Calculated properties

r2SCAN+rVV10 run on tetragonal SnO₂(100) on a cubic TlBr(110) substrate, coincidence cell 2 finished: W_sep = 0.502 J/m^2, minimum distance across the interface d_min = 2.66 Å, interfacial dipole shift = 1.05 eV
r2SCAN+rVV10 run on tetragonal MgSb₂O₆(100) on an orthorhombic SrSi₆N₈(100) substrate finished: W_sep = 3.54 J/m^2, minimum distance across the interface d_min = 1.66 Å, interfacial dipole shift = 0.532 eV
r2SCAN+rVV10 run on P42/mnm MgF2(101) on P21212 As2SO6(001) finished: W_sep = 0.501 J/m^2, minimum distance across the interface d_min = 2.15 Å, interfacial dipole shift = 0.416 eV
r2SCAN+rVV10 run on cubic NaBr(100) on a hexagonal WSe₂(0001) substrate finished: W_sep = 0.238 J/m^2, minimum distance across the interface d_min = 3.70 Å, interfacial dipole shift = 0.0300 eV
r2SCAN+rVV10 run on P-3m1 ZrSe2(0001) on P-3m1 Ba5Nb4O15(0001) finished: W_sep = 0.314 J/m^2, minimum distance across the interface d_min = 3.36 Å, interfacial dipole shift = 0.417 eV
r2SCAN+rVV10 run on cubic AlP(110) on an orthorhombic GdScO₃(100) substrate finished: W_sep = 2.03 J/m^2, minimum distance across the interface d_min = 1.79 Å, interfacial dipole shift = 1.51 eV
r2SCAN+rVV10 run on cubic Ag(111) on a rhombohedral PdCoO₂(0001) substrate finished: W_sep = 3.56 J/m^2, minimum distance across the interface d_min = 2.79 Å, contact potential difference V_CPD = 0.0697 eV
r2SCAN+rVV10 run on cubic Si(100) on a monoclinic Ca₃WO₆(010) substrate, coincidence cell 3 finished: W_sep = 1.60 J/m^2, minimum distance across the interface d_min = 1.65 Å, interfacial dipole shift = 1.99 eV
r2SCAN+rVV10 run on Fm-3m SrTe(100) on I4/mmm Sr4P2O(001) finished: W_sep = 0.987 J/m^2, minimum distance across the interface d_min = 3.13 Å, interfacial dipole shift = 0.890 eV
r2SCAN+rVV10 run on cubic NiAl(110) on a tetragonal MnPt(110) substrate finished: W_sep = 3.53 J/m^2, minimum distance across the interface d_min = 2.42 Å, contact potential difference V_CPD = 0.256 eV
r2SCAN+rVV10 run on cubic Al(100) on a tetragonal Ba₄Sb₂O(001) substrate (remark: this method failed a lab check: work of separation) finished: W_sep = 0.676 J/m^2
r2SCAN+rVV10 run on R-3 MgTiO3(0001) on R-3m Ca2AsI(0001) finished: W_sep = 0.257 J/m^2, minimum distance across the interface d_min = 2.97 Å, interfacial dipole shift = 0.224 eV
r2SCAN+rVV10 run on cubic ZrO₂(110) on a hexagonal Mg₃BN₃(101̄0) substrate finished: W_sep = 1.88 J/m^2, minimum distance across the interface d_min = 1.98 Å, interfacial dipole shift = 0.741 eV
r2SCAN+rVV10 run on TiO₂(100) (P4₂/mnm) on a tetragonal ZnF₂(101) substrate finished: W_sep = 1.70 J/m^2, minimum distance across the interface d_min = 1.99 Å, interfacial dipole shift = 0.395 eV
r2SCAN+rVV10 run on cubic Ti₃AlN(110) on a rhombohedral BaSnF₆(011̄2) substrate (remark: this method failed a lab check: work of separation) finished: W_sep = 3.44 J/m^2
r2SCAN+rVV10 run on tetragonal ZrO₂(001) on a monoclinic HfZrO₄(001) [ferroelectric hafnia (100)] substrate finished: W_sep = 3.48 J/m^2, minimum distance across the interface d_min = 2.13 Å, interfacial dipole shift = -0.139 eV